Calculated properties

Formula; Space group; System; Theory; Remark; Result
cobalt nickel boride Co3NiB2; Fmm2; +1.5% strain applied along the [010] axis; vdW-DF-cx; -; "DOS within ~0.2 eV of EF 1.197 states/eV per atom; spin polarisation of the electronic states near the Fermi level -48.92 %; highest spin magnetic moment among all atomic sites 0.775 Bohr magnetons"
aluminum vanadium arsenide Al3V2As3; R32; spin-paired calculation; DFT-PBEsol; -; "DOS within ~0.2 eV of EF 0.973 states/eV per atom; energy difference E − EFM (reference initialized as FM) 67.55 meV per V atom"
Co-Pd-Ni compound CoPdNi2; Pmm2; under biaxial strain of -2.4% in the (010) plane; DFT-PBE; -; "DOS within ~0.2 eV of EF 1.332 states/eV per atom; average Fermi velocity 2.334 10⁵ m/s; spin polarisation of the electronic states near the Fermi level -78.60 %; highest spin magnetic moment among all atomic sites 1.769 Bohr magnetons"
CrB-type CaSi; Cmcm; -1% strain applied along the [010] axis; DFT-PBEsol; -; "DOS within ~0.2 eV of EF 0.452 states/eV per atom; average Fermi velocity 3.654 10⁵ m/s; strain energy per atom 0.586 meV per atom; longitudinal stress in uniaxial tension (+) or compression (−) -0.969 GPa"
Pd-Ni-Ga-Al compound PdNiGaAl; P4mm; -; DFT-PBEsol; -; "DOS within ~0.2 eV of EF 0.367 states/eV per atom; average Fermi velocity 7.981 10⁵ m/s"
IrS2; P63/mmc; -; DFT-r2SCAN; -; DOS within ~0.2 eV of EF 0.751 states/eV per atom
1T-VS2; P-3m1; on the lattice of TiS2; DFT (LDA); -; "DOS within ~0.2 eV of EF 0.662 states/eV per atom; average Fermi velocity 1.841 10⁵ m/s; spin polarisation of the electronic states near the Fermi level 26.04 %; highest spin magnetic moment among all atomic sites 0.769 Bohr magnetons"
SrAlP; P4/nmm; -; DFT-r2SCAN; -; DOS within ~0.2 eV of EF 0.192 states/eV per atom
titanium molybdenum germanide TiMoGe2; P-6m2; -; DFT-PBE; -; "DOS within ~0.2 eV of EF 0.583 states/eV per atom; average Fermi velocity 3.633 10⁵ m/s"
titanium silicide TiSi; Cmmm; under biaxial strain of +3% in the (001) plane; DFT-r2SCAN; -; "DOS within ~0.2 eV of EF 0.552 states/eV per atom; strain energy per atom 17.37 meV per atom; avg. in-plane stress (+ = tension) 5.959 GPa"
titanium molybdenum sulfide TiMoS4; P-6m2; -; DFT (LDA); doubtful; DOS within ~0.2 eV of EF 0.219 states/eV per atom
delta-WN; P-6m2; -; DFT (LDA); -; "DOS within ~0.2 eV of EF 0.490 states/eV per atom; average Fermi velocity 7.324 10⁵ m/s"
Ti-W-Rh compound TiWRh2; P4/mmm; -; DFT-PBEsol; -; "DOS within ~0.2 eV of EF 0.887 states/eV per atom; average Fermi velocity 4.111 10⁵ m/s"
TaNbAsP; Imm2; +1.5% biaxial strain in the (001) plane; DFT-r2SCAN; doubtful: the average over energy may be far from the value at the Fermi level itself, and can even change the other way; DOS within ~0.2 eV of EF 0.155 states/eV per atom
Fe-Cu-Ni compound Fe4CuNi2; R-3m; -; DFT-PBE; -; "DOS within ~0.2 eV of EF 1.022 states/eV per atom; spin polarisation of the electronic states near the Fermi level -66.70 %; highest spin magnetic moment among all atomic sites 2.734 Bohr magnetons"
FeB-type MnB; Pnma; at 1.5 GPa; DFT (LDA); -; "DOS within ~0.2 eV of EF 0.472 states/eV per atom; spin polarisation of the electronic states near the Fermi level 31.41 %; highest spin magnetic moment among all atomic sites 1.968 Bohr magnetons"